Simulation summary

r2SCAN run on LuHf2ZrN5 (Cmc21), (131) surface finished: γ_surf = 1.8 J m⁻²
r2SCAN+rVV10 run on tetragonal BaSrSb (I4/mmm), (101) slab finished: γ_surf = 0.6 J m⁻²
r2SCAN run on rhombohedral ScTaMnCo₃ (R3m), (011̄5) slab finished: γ_surf = 2.3 J m⁻²
r2SCAN run on delta-NiIn (Pm3̄m), (111) slab, no spin finished: γ_surf = 1.2 J m⁻²
r2SCAN+rVV10 run on monoclinic Rb₂VSe₃ (C2/m), (201̄) slab finished: γ_surf = 0.3 J m⁻²
r2SCAN run on monoclinic MgNiIr₅CdB₂ (P2/m), (102) slab finished: γ_surf = 2.1 J m⁻²
r2SCAN run on hexagonal Rh₃Ir (P6₃/mmc), (101̄0) slab finished: γ_surf = 2.3 J m⁻²
r2SCAN run on orthorhombic ordered Rb₀.₅K₀.₅TaTeO₆ (C222₁), (111) slab (remark: may be polar) finished: γ_surf = 1.2 J m⁻²